Simulation summary

When the V-Cr-Ni compound V5Cr4Ni (space group P4/mmm, #123) is calculated with r2SCAN, the interband part of Im ε(ω) at a photon energy of 3 eV is 31 and the interband part of Im ε(ω) at a photon energy of 5 eV is 9.3.

We ran r2SCAN on Y5Pd4Zn (space group P4/mmm) and found that its volume is 21.6 Å³ per atom.

We ran r2SCAN on Ni2RhInB (space group P4/mmm) and found that its number of 3d electrons per nickel atom in filled states is 8.9, its DOS-weighted average of E − EF over occupied Ni 3d states is -2.15 eV, its number of 4d electrons per rhodium atom in filled states is 8.3, its DOS-weighted average of E − EF over occupied Rh 4d states is -3.36 eV, its number of 5s electrons per indium atom in filled states is 1.1 and its DOS-weighted average of E − EF over occupied In 5s states is -6.85 eV.

We ran r2SCAN+U+rVV10 on Br2Mn2O3Te (space group P2_1/m, #11) and found that its O–Te nearest-neighbor distance is 1.88 Å, its Mn–O nearest-neighbor distance is 2.10 Å and its Mn–Br nearest-neighbor distance is 2.60 Å.

When NbNiIrAl (space group I-4m2) is calculated with r2SCAN, the wavelength of the reflectance dip is 410 nm and the dip reflectivity R_dip is 48 %.

When Rb2TlSb2 (rubidium thallium antimonide) (space group C2/m, #12) is calculated with r2SCAN+rVV10, the ΔEf is -0.42 eV per atom.

When the Ta-Rh-Pt compound Ta6RhPt (space group Pm-3, #200) is calculated with r2SCAN, the EFG tensor eigenvalue Vzz for Ta is 14.7 ×10²¹ V/m², the asymmetry parameter of the electric field gradient at Ta is 0.30, the magnitude of the Ta quadrupole coupling constant is 1130 MHz, the highest ν_NQR(Ta) is 240 MHz, the EFG tensor eigenvalue Vzz for Rh is 0.00 ×10²¹ V/m² and the EFG tensor eigenvalue Vzz for Pt is 0.00 ×10²¹ V/m².

When the Ba-Au-In compound Ba2Au3In6 (space group P-62m, #189) is calculated with r2SCAN, the intensity reflection coefficient at 450 nm is 56 %, the intensity reflection coefficient at 550 nm is 55 %, the intensity reflection coefficient at 633 nm is 57 % and the intensity reflection coefficient at 650 nm is 59 %.

We ran r2SCAN on the Ni-Pd compound NiPd5 (space group Cmmm, #65) and found that its volume is 14.3 Å³ per atom.

We ran r2SCAN+U on FeMgO7P2 (space group P-1, #2) and found that its Bader volume averaged over Mg sites is 5.1 Å3, its Bader volume averaged over Fe sites is 11.1 Å3, its Bader volume averaged over P sites is 2.8 Å3 and its Bader volume averaged over O sites is 15.0 Å3.

We ran r2SCAN on K5Pu3O12 (space group P-62m) and found that its single-crystal elastic constant C11 is 66.1 GPa, its single-crystal elastic constant C12 is 33.0 GPa, its single-crystal elastic constant C13 is 21.9 GPa, its single-crystal elastic constant C33 is 193 GPa and its single-crystal elastic constant C44 is 24.1 GPa.

When Pd3RhSe8 (palladium rhodium selenide) (space group R-3m, #166) is calculated with r2SCAN+rVV10, the number of 4d electrons per palladium atom in filled states is 8.7, the DOS-weighted average of E − EF over occupied Pd 4d states is -3.92 eV, the number of 4d electrons per rhodium atom in filled states is 7.9, the DOS-weighted average of E − EF over occupied Rh 4d states is -2.56 eV, the number of 4p electrons per selenium atom in filled states is 4.3 and the DOS-weighted average of E − EF over occupied Se 4p states is -3.07 eV.